With HISS, we obtain for a FrRuF6(11-20) slab in R-3m (4.1 Å thick layer) an electron affinity (EA) of 5.40 eV.
With r2SCAN meta-GGA, we obtain for a Hf2N2Se(11-20) slab in P63/mmc (7.2 Å thick layer) an electron affinity (EA) of 4.30 eV.
Calculations on the (11-20) surface of TlMnAsI6 in P312 (11.0 Å film) with r2SCAN meta-GGA yield an electron affinity (EA) of 4.15 eV.
Calculations on an InGaAl3Sb5(010) slab in Imm2 (4.4 Å thick layer) with DFT (PBEsol) yield an electron affinity (EA) of 3.91 eV.
Calculations on an InAlS2(010) slab in Ima2 (13.5 Å thick layer) with mBEEF yield an electron affinity (EA) of 3.78 eV.
Calculations on a MgZn2O3(010) slab in Cc (14.5 Å thick layer) with r2SCAN meta-GGA yield an electron affinity (EA) of 3.58 eV.
With r2SCAN meta-GGA, we obtain for a BaTeI(010) slab in Immm (13.0 Å thick layer) an electron affinity (EA) of 3.34 eV.
Calculations on Hg-site Zn (ZnHg) in a sheet of CdHgTe2 (1/8 substitution) with HSEsol yield an electron affinity (EA) of 3.67 eV.